DFT (r2SCAN) run on Al5 Ni1 [P4/mmm] finished: E_f = -0.21 eV/atom
DFT (r2SCAN) run on F8 Rb2 W1 [Imm2] finished: energy above the hull (EAH) = 0.0 meV per atom, E_coh = 4.52 eV/atom, theoretical density = 4.68 g/cc, formation energy E_f calculated with spin–orbit coupling (SOC) = -3.011 eV/atom